First-principles data

[RPA, on RPBE's structures] TmZr2Pd9 (P4/mmm), (001) surface: adsorption energy of H in the RPA = -0.55 eV, adsorption energy of CO in the RPA = -1.01 eV, adsorption energy of H less that of CO in the RPA = 0.46 eV
[RPA, on RPBE's structures] MoPd7 intermetallic (I4/mmm), (001) surface plane: adsorption energy of H in the RPA = -0.43 eV, adsorption energy of CO in the RPA = -1.34 eV, adsorption energy of H less that of CO in the RPA = 0.91 eV
[the study of adsorption in the RPA (on RPBE's orbitals and r²SCAN+rVV10's structures)] Rb2S3 (Cmc21), (110) surface, sites: 1: adsorption energy of H in the RPA = 0.32 eV
[RPA, on RPBE's structures] FePd9Ga2 intermetallic (P4/mmm), (001) surface plane: adsorption energy of H in the RPA = -0.37 eV
[RPA, on RPBE's structures] nickel copper antimonide (NiCuSb2) (P-3m1), (10-10) surface plane, sites: 1: adsorption energy of H in the RPA = 0.07 eV, adsorption energy of CO in the RPA = -0.43 eV, adsorption energy of H less that of CO in the RPA = 0.50 eV
[RPA, on RPBE's structures] platinum aluminum silicide (PtAlSi) (F-43m), (111) surface plane: adsorption energy of H in the RPA = -0.47 eV
[RPA, on RPBE's structures] kotulskite (PdTe) (P63/mmc), (10-10) surface plane, sites: 1: adsorption energy of H in the RPA = 0.29 eV, adsorption energy of S in the RPA = 0.58 eV, adsorption energy of H less that of S in the RPA = -0.30 eV
[RPA, on RPBE's structures] ThCr2Si2-type SmIr2Si2, (001) surface plane: adsorption energy of H in the RPA = -0.28 eV